Simulation summary

## SrPt5Ge2 [Immm]
DFT-r2SCAN results
shear modulus: 62.8 GPa
Young's modulus: 167 GPa
Poisson ratio: 0.33
density: 14.1 g/cm³
hydrostatic bulk modulus: 156 GPa
universal anisotropy index: 0.47

## Sr2IrZn [R3m]
r2SCAN+rVV10 results
shear modulus: 11.2 GPa
Young's modulus: 29.7 GPa
Poisson ratio: 0.33
density: 5.62 g/cm³
hydrostatic bulk modulus: 23.0 GPa
universal anisotropy index: 4.0

## La2RhAu3Zn4 [P-4m2]
DFT-r2SCAN results
shear modulus: 18.2 GPa
Young's modulus: 51.5 GPa
Poisson ratio: 0.41
density: 10.2 g/cm³
hydrostatic bulk modulus: 99.1 GPa
universal anisotropy index: 1.5

## NbRuAu [Cmcm]
DFT-r2SCAN results
shear modulus: 61.6 GPa
Young's modulus: 168 GPa
Poisson ratio: 0.36
density: 13.3 g/cm³
hydrostatic bulk modulus: 205 GPa
universal anisotropy index: 1.2

## C9H10N3O9Sm [P-1]
r2SCAN+rVV10 results
shear modulus: 9.7 GPa
Young's modulus: 25.7 GPa
Poisson ratio: 0.32
density: 2.35 g/cm³
hydrostatic bulk modulus: 20.3 GPa
universal anisotropy index: 3.1

## TmPtAs [P63/mmc]
DFT-r2SCAN results
shear modulus: 47.2 GPa
Young's modulus: 126 GPa
Poisson ratio: 0.34
density: 12.5 g/cm³
hydrostatic bulk modulus: 120 GPa
universal anisotropy index: 0.50

## CaPd4In8 [I4/mmm]
DFT-r2SCAN results
shear modulus: 36.5 GPa
Young's modulus: 96.3 GPa
Poisson ratio: 0.32
density: 8.64 g/cm³
hydrostatic bulk modulus: 88.8 GPa
universal anisotropy index: 0.13

## Sc3GeC [Pm-3m]
DFT-r2SCAN results
shear modulus: 91.0 GPa
Young's modulus: 215 GPa
Poisson ratio: 0.18
density: 4.18 g/cm³
hydrostatic bulk modulus: 112 GPa
universal anisotropy index: 0.13

## C6H14ClNO6 [P21]
r2SCAN+rVV10 results
shear modulus: 7.2 GPa
Young's modulus: 18.6 GPa
Poisson ratio: 0.29
density: 1.59 g/cm³
hydrostatic bulk modulus: 14.3 GPa
universal anisotropy index: 0.67

## TiCrMn2 [P4/mmm]
DFT-r2SCAN results
shear modulus: 66.1 GPa
Young's modulus: 154 GPa
Poisson ratio: 0.17
density: 6.09 g/cm³
hydrostatic bulk modulus: 77.0 GPa
universal anisotropy index: 0.55

## Mn2HfSe6 [C2/m]
r2SCAN+rVV10 results
shear modulus: 21.5 GPa
Young's modulus: 53.2 GPa
Poisson ratio: 0.24
density: 6.24 g/cm³
hydrostatic bulk modulus: 28.0 GPa
universal anisotropy index: 4.0

## Ca2Ag3Sn2 [C2/m]
DFT-r2SCAN results
shear modulus: 25.7 GPa
Young's modulus: 66.8 GPa
Poisson ratio: 0.30
density: 6.34 g/cm³
hydrostatic bulk modulus: 56.2 GPa
universal anisotropy index: 0.33

## BeSe [P63/mmc]
DFT-r2SCAN results
shear modulus: 21.4 GPa
Young's modulus: 59.5 GPa
Poisson ratio: 0.39
density: 4.92 g/cm³
hydrostatic bulk modulus: 92.5 GPa
universal anisotropy index: 7.9
observed: BeSe (sphalerite, F-43m): density 4.315 g/cm³; BeSe (zincblende, F-43m): bulk modulus 92 GPa

## Ca2Ni3PtSi4 [P-4m2]
DFT-r2SCAN results
shear modulus: 57.0 GPa
Young's modulus: 148 GPa
Poisson ratio: 0.30
density: 6.07 g/cm³
hydrostatic bulk modulus: 124 GPa
universal anisotropy index: 0.83

## MnCuAu2 [P4/mmm]
DFT-r2SCAN results
shear modulus: 31.1 GPa
Young's modulus: 86.8 GPa
Poisson ratio: 0.40
density: 13.7 g/cm³
hydrostatic bulk modulus: 138 GPa
universal anisotropy index: 9.4

## Pt(SO4)2 [C2/m]
r2SCAN+rVV10 results
shear modulus: 11.7 GPa
Young's modulus: 30.1 GPa
Poisson ratio: 0.28
density: 4.57 g/cm³
hydrostatic bulk modulus: 16.9 GPa
universal anisotropy index: 7.3

## La2BiTe [I41/amd]
r2SCAN+rVV10 results
shear modulus: 30.4 GPa
Young's modulus: 77.4 GPa
Poisson ratio: 0.27
density: 7.28 g/cm³
hydrostatic bulk modulus: 57.0 GPa
universal anisotropy index: 2.6

## Ba3CoC4 [C2/m]
DFT-r2SCAN results
shear modulus: 17.6 GPa
Young's modulus: 46.5 GPa
Poisson ratio: 0.32
density: 5.09 g/cm³
hydrostatic bulk modulus: 39.3 GPa
universal anisotropy index: 5.5

## Sr2Pd3As3 [Immm]
DFT-r2SCAN results
shear modulus: 37.2 GPa
Young's modulus: 97.3 GPa
Poisson ratio: 0.31
density: 7.06 g/cm³
hydrostatic bulk modulus: 82.6 GPa
universal anisotropy index: 0.15

## sarcopside-type Fe3(PO4)2
r2SCAN+U results
shear modulus: 43.2 GPa
Young's modulus: 113 GPa
Poisson ratio: 0.31
density: 3.91 g/cm³
hydrostatic bulk modulus: 94.3 GPa
universal anisotropy index: 0.63
observed: density 3.94 g/cm³ (sarcopside, calculated from X-ray cell)

## Y3RuZn2 [Cmmm]
DFT-r2SCAN results
shear modulus: 37.0 GPa
Young's modulus: 95.8 GPa
Poisson ratio: 0.29
density: 6.39 g/cm³
hydrostatic bulk modulus: 77.3 GPa
universal anisotropy index: 0.15

## La2CoN [Immm]
r2SCAN+rVV10 results
shear modulus: 22.2 GPa
Young's modulus: 58.8 GPa
Poisson ratio: 0.32
density: 6.09 g/cm³
hydrostatic bulk modulus: 48.6 GPa
universal anisotropy index: 4.5

## Pd7GaGe2 [I4/mmm]
DFT-r2SCAN results
shear modulus: 51.3 GPa
Young's modulus: 139 GPa
Poisson ratio: 0.36
density: 10.2 g/cm³
hydrostatic bulk modulus: 163 GPa
universal anisotropy index: 0.30

## AgSb2Te4 [R-3m]
r2SCAN+rVV10 results
shear modulus: 15.5 GPa
Young's modulus: 40.9 GPa
Poisson ratio: 0.32
density: 6.84 g/cm³
hydrostatic bulk modulus: 35.4 GPa
universal anisotropy index: 0.80